DFT results

IIn7MoSb15Sn4Zn4 (space group P1) / r²SCAN+rVV10 / shear modulus 20 GPa / Young's modulus 53 GPa
B8BiPbSc5 (space group P3m1) / r²SCAN+rVV10 / shear modulus 71 GPa / Young's modulus 174 GPa